Computed values

Formula; System; Functional; Remark; rms EPR linewidth ΔB_rms (whole pattern, In, Ga and H hyperfine structure) [mT]; Square root of the second central moment of the full EPR spectrum due to In, Ga and H hyperfine interactions without the nucleus contributing most [mT]; Spin participation ratio (as a fraction of a cell of about 170 atoms)
low-density a-InGaZnO4 (ρ = 5.24 g/cm³); "O vacancy (charge +1; the missing O was bonded to 1 In, 1 Ga and 1 Zn; nearest metals In at 1.8 Å, Zn at 2.1 Å, Ga at 2.8 Å, In at 3.0 Å and Ga at 3.3 Å)"; DFT-r2SCAN; "not checked against measurements; a learned potential made the glass; this form is never the stable one in HSE06"; 501.0; 11.9; 0.029